| Formula | Space group | Case | Method | Remark | Result |
|---|---|---|---|---|---|
| adlayer of tmm on Al/Ru-terminated RuAl(110) | - | 1.01 nm² cell, tmm: trimethylenemethane | rev-vdW-DF2 | a forced packing, past saturation | work function (4.9 per nm²) 4.37 eV; mean Bader charge per adsorbate (4.9 per nm²) -0.68 e; work function (5.9 per nm²) 4.24 eV; mean Bader charge per adsorbate (5.9 per nm²) -0.70 e |
| nickel monosilicide (NiSi) | Pnma | free-standing (010) nanofilm (thickness 0.67 nm), slab of 4 atomic layers, ordered H adlayer (3.5 atoms/nm²) on the top surface | PBEsol on rescaled r2SCAN geometries | this method missed its lab check on elements' work functions | work function (mean of the top and bottom faces) 4.81 eV |
| titanium disilicide (TiSi2) | Fddd | free-standing (010) nanofilm (thickness 0.41 nm), slab of 6 atomic planes with two silicon-terminated surfaces, each cut 0.72 Å above the next titanium plane, indexed with a shortest and c longest | RPBE on rescaled r2SCAN geometries | this method missed its lab check on elements' work functions; partly reconstructed from the ideal cut | work function 4.26 eV |
| epitaxial Ru strained to the in-plane lattice of Cu(110) | - | 1 ML film | r2SCAN+rVV10 | - | work function 4.91 eV; shortest distance from the first layer to substrate Cu 2.55 Å; Bader charge per atom of the first layer -0.08 e; magnitude of the top layer's Hirshfeld spin moment per atom 0.68 μB; top layer's d-band centre relative to the Fermi level -1.26 eV |
| Mo(110) (clean surface) | - | inhibitor layer of isopropanol (bound by iPrOH → C3H7O* + ½ H2), 1.54 nm² supercell, coverage of 0.7 molecules/nm² | r2SCAN+rVV10 | - | work function 4.23 eV |
| copper (Cu) | Fm-3m | free-standing (110) nanofilm (thickness 0.76 nm), slab of 6 atomic layers, ordered O adlayer (5.5 atoms/nm²) on the top surface | RPBE on rescaled r2SCAN geometries | this method missed its lab check on elements' work functions | work function (mean of the top and bottom faces) 4.82 eV |
| adlayer of cod on Al-terminated θ-CuAl2(001) | - | 1.83 nm² cell, cod: 1,5-cyclooctadiene | rev-vdW-DF2 | the surface itself rearranges; at best metastable in rev-vdW-DF2; a forced packing, past saturation | work function (4.4 per nm²) 4.10 eV; mean Bader charge per adsorbate (4.4 per nm²) -1.32 e |
| pseudomorphic Ni on Ir(110) | - | 3 monolayers | r2SCAN+rVV10 | two layers have merged into one denser, buckled layer | work function 4.89 eV; shortest distance from the first layer to substrate Ir 2.47 Å; Bader charge per atom of the first layer 0.15 e; magnitude of the top layer's Hirshfeld spin moment per atom 0.93 μB; top layer's d-band centre relative to the Fermi level -1.78 eV |
| WSi2 | I4/mmm | free-standing 0.57 nm diameter [100] nanowire, 6 atoms per repeat, as W2Si4 | RPBE on rescaled r2SCAN geometries | this method missed its lab check on elements' work functions; partly reconstructed from the ideal cut | work function 4.18 eV |
| atomic C overlayer on the Si-Ti co-terminated (0001) face of Ti5Si3 | - | 1.44 nm² surface supercell | rev-vdW-DF2 | the surface itself rearranges; lies above a mixture of thinner and denser layers in rev-vdW-DF2; the program warned about an electronic state | work function (12.5 per nm²) 5.09 eV; mean Bader charge per adsorbate (12.5 per nm²) -2.05 e |
| one Fe atom on free-standing graphene with a four-atom hole (one C and its three neighbours) | - | where it lands, in a periodic sheet of 68 atoms | r2SCAN+rVV10 | - | work function (on the atom's side) 4.50 eV |
| CoAl | Pm-3m | free-standing 1.2 nm thick (110) film, 6 atomic layers, with 8.9 O atoms/nm² adsorbed in an ordered layer on the top face | RPBE on rescaled PBEsol geometries | this method missed its lab check on elements' work functions | work function (mean of the top and bottom faces) 5.21 eV |
| adlayer of IrCp on Ir(111) | - | 1.61 nm² surface supercell | rev-vdW-DF2 | - | work function (4.3 per nm²) 3.21 eV; mean Bader charge per adsorbate (4.3 per nm²) 0.08 e |
| N(CH3)2/W(110) | - | 1.14 nm² surface supercell | rev-vdW-DF2 | a forced packing, past saturation | work function (6.1 per nm²) 2.87 eV; mean Bader charge per adsorbate (6.1 per nm²) -0.56 e; work function (7.0 per nm²) 2.72 eV; mean Bader charge per adsorbate (7.0 per nm²) -0.57 e |
| O-covered NiAl(110) at a coverage of 26.0 O atoms/nm², starting from the clean surface | - | surface unit cell of 0.92 nm² | r2SCAN+rVV10 | a rebuilt layer, which a real surface needn't reach; this method missed its lab check on level shifts | work function 8.13 eV; change in work function from the unmodified surface 3.26 eV |
| epitaxial Au strained to the in-plane lattice of V(100) | - | 3 ML coverage | r2SCAN+rVV10 | the slab's magnetism may be an artefact | work function 5.12 eV; shortest distance from the first layer to substrate V 2.69 Å; Bader charge per atom of the first layer -0.59 e; magnitude of the top layer's Hirshfeld spin moment per atom 0.00 μB; top layer's d-band centre relative to the Fermi level -3.47 eV |
| CHC/Ru(10-15) | - | 1.35 nm² surface supercell | rev-vdW-DF2 | at best metastable in rev-vdW-DF2; a forced packing, past saturation | work function (11.8 per nm²) 4.00 eV; mean Bader charge per adsorbate (11.8 per nm²) -0.53 e |
| isolated Ni atom on unsupported graphene with a divacancy whose rim has 4 C sites occupied by O | - | initial adsorption site, periodic layer of 70 atoms per supercell | r2SCAN+rVV10 | - | work function (on the atom's side) 3.68 eV |
| SiF-covered Si-terminated NbSi2(10-12) | - | 1.53 nm² surface supercell | rev-vdW-DF2 | the surface itself rearranges; at best metastable in rev-vdW-DF2; lies above a mixture of thinner and denser layers in rev-vdW-DF2 | work function (12.4 per nm²) 6.47 eV; mean Bader charge per adsorbate (12.4 per nm²) -0.07 e |
| N(CH3)2 on Al3Sc(111) with mixed Al/Sc termination | - | 1.16 nm² surface supercell | rev-vdW-DF2 | - | work function (3.4 per nm²) 3.24 eV; mean Bader charge per adsorbate (3.4 per nm²) -0.88 e; work function (4.3 per nm²) 3.33 eV; mean Bader charge per adsorbate (4.3 per nm²) -0.80 e; work function (5.2 per nm²) 3.38 eV; mean Bader charge per adsorbate (5.2 per nm²) -0.75 e |
| atomic O adsorbed on Si-terminated RhSi(011) (MnP structure type, axes b < a < c) | - | 1.58 nm² surface supercell | rev-vdW-DF2 | the surface itself rearranges; lies above a mixture of thinner and denser layers in rev-vdW-DF2; may be far too high, as forms that rebuild the surface were set aside | work function (13.3 per nm²) 6.62 eV; mean Bader charge per adsorbate (13.3 per nm²) -1.42 e |
| NO/Rh(111) | - | 1.01 nm² surface supercell | rev-vdW-DF2 | - | work function (12.9 per nm²) 6.34 eV; mean Bader charge per adsorbate (12.9 per nm²) -0.36 e; work function (15.9 per nm²) 6.51 eV; mean Bader charge per adsorbate (15.9 per nm²) -0.36 e |
| CO(ads) layer on hex-MoSi2(10-11) (Si-term.) | - | 1.07 nm² surface supercell | rev-vdW-DF2 | the surface itself rearranges | work function (11.2 per nm²) 6.27 eV; mean Bader charge per adsorbate (11.2 per nm²) -0.68 e |
| CH3/Ni(111) | - | 0.85 nm² surface supercell | rev-vdW-DF2 | - | work function (5.9 per nm²) 4.02 eV; mean Bader charge per adsorbate (5.9 per nm²) -0.30 e; work function (7.1 per nm²) 4.12 eV; mean Bader charge per adsorbate (7.1 per nm²) -0.29 e; work function (8.3 per nm²) 4.23 eV; mean Bader charge per adsorbate (8.3 per nm²) -0.28 e |